We ran r2SCAN shifted to the HSE06 gap on zinc(II) sulfide polytype 54R and found that its direct absorption onset at α = 1 μm⁻¹ is 3.41 eV, its calculated excess of the optical onset over the energy gap is 0.02 eV, its direct absorption onset at α = 10 μm⁻¹ is 4.57 eV, its α_direct at λ = 589 nm is 0.00 per μm and its ideal PCE at 0.5 μm absorber thickness (direct transitions only) is 1.6 %.
When SrIrAl (space group Pbcm) is calculated with DFT (r2SCAN), the strontium 4d density of states at the Fermi energy per eV per strontium atom is 0.25, the iridium 5d density of states at the Fermi energy per eV per iridium atom is 0.36 and the aluminum 3p density of states at the Fermi energy per eV per aluminum atom is 0.36.